Computed values

1. a free-standing (010) film of 4 cation layers cut from polar orthorhombic (Pmn21) HfO2, indexed on a 3.4 × 5.1 × 3.8 Å cell, bare: r2SCAN+rVV10 (remark: not checked against measurements) mean effective coordination number CN_eff for cation plane 1 from the top surface and its counterpart from the bottom surface 5.1, mean effective coordination number CN_eff for cation plane 2 from the top surface and its counterpart from the bottom surface 6.1
2. a free-standing (-101) film of 3 cation layers cut from monoclinic (P21/c) Hf0.5Zr0.5O2, Hf and Zr in alternate planes, bare: r2SCAN+rVV10 (remark: not checked against measurements; the film left that phase as it relaxed, and what it became depends on the search) mean effective coordination number CN_eff for cation plane 1 from the top surface and its counterpart from the bottom surface 5.1, mean effective coordination number CN_eff for cation plane 2 from the top surface and its counterpart from the bottom surface 6.7